Computed values

Within r2SCAN meta-GGA, RuSi (Pm-3m) (in shear on (110) along [001], other stresses relaxed) (remark: not checked against measurements; in r2SCAN an instability sets in before the peak) is found to have a γ_eng at τ_peak of 28 %.
Within r2SCAN meta-GGA, Re (P63/mmc) (in shear on (0001) along [1-100], other stresses relaxed) (remark: not checked against measurements; in r2SCAN the structure is unstable, or nearly so, even before it's strained; earlier instabilities weren't tested) is found to have a γ_eng at τ_peak of 8.4 %.
Ti₅Si₃ (P6₃/mcm, no. 193) (structure type Mn₅Si₃, shear plane (011̄0), shear direction [21̄1̄0], other σ_ij = 0) was studied in r2SCAN meta-GGA (remark: not checked against measurements; run without spin, though a magnetic state lies lower at the highest stress), where its γ_eng at τ_peak equals 28 %.
Within RPBE, HfO₂ (Pca2₁, no. 29) (polar orthorhombic cell, lattice parameters b < c < a, shear along [001] on (110), other stresses fully relaxed) (remark: not checked against measurements; the functionals may not fail in the same way; the crystal gives way abruptly) is found to have a γ_eng at τ_peak of 4.4 %.
Within r2SCAN meta-GGA, CdS (P6₃mc, no. 186) (B4 structure, fully relaxed (pure) shear in the (101̄0)[1̄21̄0] system) (remark: not checked against measurements) is found to have a γ_eng at τ_peak of 26.3 %.
CaO (Fm3̄m, no. 225) (pure shear stress on the (110) plane in the [11̄0] direction) was studied in DFT (PBEsol) (remark: not checked against measurements; in r2SCAN an instability sets in before the peak), where its γ_eng at τ_peak equals 24.5 %.
Within RPBE, CoSi₂ (Fm3̄m, no. 225) (CaF2-type, under pure shear stress on (111) along [112̄]) (remark: not checked against measurements; in r2SCAN an instability sets in before the peak) is found to have a γ_eng at τ_peak of 31.5 %.
Within r2SCAN meta-GGA, Ni₃Sn₄ (C2/m, no. 12) (Ni3Sn4-type structure, axes b < c < a, β = 105°, in shear on (010) along [001], other stresses relaxed) (remark: not checked against measurements) is found to have a γ_eng at τ_peak of 21 %.
Within r2SCAN meta-GGA, ZrO₂ (Pca2₁, no. 29) (polar orthorhombic cell, lattice parameters b < c < a, shear along [100] on (001), other stresses fully relaxed) (remark: not checked against measurements; the functionals may not fail in the same way) is found to have a γ_eng at τ_peak of 6.5 %.
Within r2SCAN meta-GGA, PtCoO2 (R-3m) (delafossite structure, in shear on (0001) along [0-110], other stresses relaxed) (remark: not checked against measurements; run without spin, though a magnetic state lies lower at the highest stress) is found to have a γ_eng at τ_peak of 35 %.
Within DFT (PBEsol), Co (P6₃/mmc, no. 194) (pure shear stress on the (101̄0) plane in the [1̄21̄0] direction) (remark: not checked against measurements; the functionals may not fail in the same way) is found to have a γ_eng at τ_peak of 12.2 %.
CuZn (Pm-3m) (in shear on (110) along [1-11], other stresses relaxed) was studied in r2SCAN meta-GGA (remark: not checked against measurements; so low a stress is rough, and there may be a later peak), where its γ_eng at τ_peak equals 5.2 %.